monoclinic Be6Hg2MgZn3Te12 (space group Cm) was studied in MACE-MPA-0 (machine-learned potential), where its formation energy referenced to the P3m1 phases of Be3HgZn2Te6 and Be3HgMg2Te6 equals 2.392 meV per atom. monoclinic Be3HgMgZnTe6 (space group Cm) was studied in MACE-MPA-0 (machine-learned potential), where its formation energy referenced to the P3m1 phases of Be3HgZn2Te6 and Be3HgMg2Te6 equals 4.592 meV per atom.